Computed values

VS2 (#166), two-dimensional structure, 1 layer
functional: DFT-LDA
density of states N(E) averaged over approximately EF ± 0.2 eV: 0.792 states/eV per atom

(001)-oriented AgZr2 surface (#139), 6.1 Å film
functional: DFT (PBEsol)
density of states N(E) averaged over approximately EF ± 0.2 eV: 1.788 states/eV per atom

HfZrSi2 (Pmc21), (010) surface, 15.7 Å film
functional: DFT (PBE)
density of states N(E) averaged over approximately EF ± 0.2 eV: 0.567 states/eV per atom

Mn2CoNi (#123)
functional: WC
density of states N(E) averaged over approximately EF ± 0.2 eV: 0.902 states/eV per atom
average Fermi velocity: 2.461 10⁵ m/s
spin polarization P close to the Fermi level: 41.92 %
maximum spin magnetic moment on a single atom: 3.065 Bohr magnetons

YIr2Si2 (I4/mmm), (100) surface, 10.0 Å film
functional: r2SCAN meta-GGA
density of states N(E) averaged over approximately EF ± 0.2 eV: 0.462 states/eV per atom

CuO (P42/mmc), (101) surface, 10.2 Å film
functional: r2SCAN meta-GGA
density of states N(E) averaged over approximately EF ± 0.2 eV: 0.578 states/eV per atom

GaAlNAs (#156)
functional: DFT-LDA
density of states N(E) averaged over approximately EF ± 0.2 eV: 0.149 states/eV per atom

(010)-oriented PdNiGe2 surface (#11), 3.5 Å film
functional: DFT (PBEsol)
remark: doubtful
density of states N(E) averaged over approximately EF ± 0.2 eV: 0.644 states/eV per atom